[PET-OMat-S (machine-learned potential)] FeCoSi (No. 189), (10-10) surface, 10.1 Å thick layer: surface formation energy = 2.39 J/m^2
[LDA] In3Sn5 (Pmmm), neutral Sn vacancy (site 2 of 4), 32-atom cell, In-rich: formation enthalpy = 0.36 eV
[r2SCAN+rVV10] Ge5C (No. 164), In atom occupying a Ge lattice site (site 4 of 5), 1 of 40 replaced: calculated energy separation between the highest filled and lowest empty states = 0.000 eV
[PBEsol] L21 Co2MnGa, Cd atom occupying a Mn lattice site, 1 of 8 replaced: substitution energy E_sub = 1.77 eV
[PBEsol] AgBS2 (No. 161): extinction coefficient at 193 nm = 1.362, mean long-wavelength refractive index = 2.454
[BEEF-vdW] U2Ni2Sn (No. 127), (1 0 0) surface, 13.3 Å thick layer: N(E) within ~0.2 eV of EF = 1.727 states/eV per atom, spin polarization near EF = 49.09 %, max. atomic spin moment ms = 1.747 μ_B
[r2SCAN] BaHfP2 (No. 166): lattice parameter a = 3.959 Å, c = 21.64 Å
[HSE06] LaRhPF (P4/nmm), neutral P-on-Rh antisite, 32-atom cell, from the pure elements (remark: doubtful: it includes the strain energy of another functional's geometry): formation enthalpy = 3.12 eV
[DSH] cubic perovskite BaSnO3, Gd atom occupying a Ba lattice site, 25% Gd-doped (remark: doubtful): net spin magnetic moment per cell = 6.25 μ_B, max. atomic spin moment ms = 6.929 μ_B
[r2SCAN] Fe3Co6Ni4Pd2 (No. 8) (remark: doubtful: it includes the strain energy of another functional's geometry): mixing enthalpy with respect to R3m FeCo2Ni2 and R3m FeCo2Pd2 = 16.04 meV per atom
[HSE06] Y4Ag (No. 87): N(E) within ~0.4 eV of EF = 1.009 states/eV per atom
[PBEsol+DMFT] Mg3Rh2NiIn3 (No. 189), (10-10) surface, 6.5 Å thick layer: highest long-lived on-site d-electron moment in the paramagnetic (PM) phase = 0.053 μ_B, max. d-shell μ_inst = 1.043 μ_B, quasi-particle mass in units of the bare band mass = 1.096
[PBEsol] GaAlNAs (No. 17), Sb atom occupying an As lattice site, 1 of 8 replaced: substitution energy E_sub = 1.41 eV
[HSE06] Nb2WS4Se2, P atom occupying a Se lattice site in a sheet, 1 of 8 replaced (remark: doubtful: it includes the strain energy of another functional's geometry): substitution energy E_sub = 1.41 eV
[MACE-MPA-0 (machine-learned potential)] Bi4Ta2O11 (No. 2), Zr atom occupying a Ta lattice site (site 1 of 2), 1 of 4 replaced: substitution energy E_sub = 0.37 eV
[r2SCAN] LaCr2P2 (No. 139), (1 0 1) surface, 10.7 Å thick layer (remark: doubtful): electron work function = 4.17 eV
[r2SCAN] chalcopyrite CuAlSe2, Sn atom occupying a Se lattice site, 1 of 16 replaced: lattice parameter a = 5.602 Å, c = 11.21 Å, doped-site bond distance d_avg, averaged over the 4 nearest neighbours = 2.590 Å, volumetric strain based on volume per atom = 1.680 %
[HSE06] Sc4IrCu2Al (No. 166) (remark: doubtful: it includes the strain energy of another functional's geometry): formation energy from the elements = -0.62 eV atom⁻¹
[r2SCAN] IrRh2Pt12 (I4/m): V/N = 15.1 Å³/atom
[MS1] alpha-AgAlO2, Nb atom occupying an Al lattice site, 1 of 13 replaced (remark: doubtful: it includes the strain energy of another functional's geometry): substitution energy E_sub = 3.45 eV
[mBEEF] LaYSeS (No. 160), (11-20) surface, 12.1 Å thick layer: calculated bandgap energy = 0.00 eV
[r2SCAN] SrPd2GaSn (No. 129): V/N = 21.8 Å³/atom
[PBEsol] Nb2O5 (No. 12), Pt atom occupying a Nb lattice site, 1 of 8 replaced: net spin magnetic moment per cell = 1 μ_B, max. atomic spin moment ms = 0.334 μ_B
[PBEsol] Mn2Fe3Co2Ni3 (No. 6): lattice parameter a = 6.025 Å, cell parameter along the b axis = 2.447 Å, c = 7.394 Å